{"compound": "beta-N4Si3", "system": "Cd_Si defect, net spin 1 μB at charge -1 and 0 μB at charge -2", "method": "HISS + one-dimensional multiphonon theory with HSE06 coupling", "remark": "from an extrapolated curve; such values missed their lab check badly, and real capture can be far faster", "direct multiphonon capture cross-section at 300 K (hole capture at charge -2) [cm²]": 1.2e-15}